hydroxylated bixbyite In2O3(111) (3.4 bridging OH per nm²) with adsorbed PH3, coverage 0.56 per nm², intact by r²SCAN+rVV10 => shortest bond from adsorbate P to surface In 2.76 Å, largest change in P-H bond length on adsorption -0.014 Å